Simulation summary

cubic SrSnO₃, +2% uniaxial strain along [001] by PBE => ⟨ε∞⟩ 4.508, directionally averaged long-wavelength refractive index 2.123
rhombohedral ordered Mg₀.₅Zn₀.₅Se (R3m, No. 160) by PET-MAD-S 1.6 (machine-learned potential) => B0 53 GPa